DFT results

At the GGA-PBEsol level, Na2RbPS4 (I-42m) shows an effective mass of electrons of 0.72 m0.

According to r²SCAN, Zn<sub>6</sub>SeTe<sub>5</sub> (Pmm2, orthorhombic) has an effective mass of electrons of 0.12 m0.

At the r²SCAN level, ordered BeSe<sub>0.5</sub>S<sub>0.5</sub> (Cmmm, orthorhombic) shows an effective mass of electrons of 0.46 m0.

At the GGA-PBEsol level, TaLu<sub>2</sub>KO<sub>6</sub> (C2/m, monoclinic) shows an effective mass of electrons of 1.36 m0.

According to r²SCAN, MoCs<sub>2</sub>OBr<sub>5</sub> (I4mm, tetragonal) has an effective mass of electrons of 1.75 m0.

At the r2SCAN+D3(BJ)-ATM level, ZnMgGeO<sub>4</sub> (Imma, orthorhombic) shows an effective mass of electrons of 0.30 m0.

According to OFR2, TiSnPt2S7Te (Cm) has an effective mass of electrons of 0.38 m0.

According to r2SCAN+D4, CaSrSF<sub>2</sub> (P4/mmm, tetragonal) (2 + 2 superlattice) has an effective mass of electrons of 0.71 m0.

At the r²SCAN level, Ga2B2N3As (Cm) shows an effective mass of electrons of 0.27 m0.

At the r2SCAN+D3(BJ)-ATM level, GaKCsCl<sub>5</sub> (Imm2, orthorhombic) shows an effective mass of electrons of 0.65 m0.

According to GGA-PBEsol, OsCa<sub>2</sub>O<sub>6</sub> (P-3, trigonal) has an effective mass of electrons of 1.14 m0.

According to rVV10, BiSbTe2I2 (Pm) has an effective mass of electrons of 0.38 m0.